First-principles data

MACE-MPA-0+D3(BJ) (machine-learned potential) gives monoclinic In₂Ga₄Te₃Se₃ in Cm, no. 8 (remark: without LO-TO splitting) a highest zone-center phonon frequency of 248 cm⁻¹.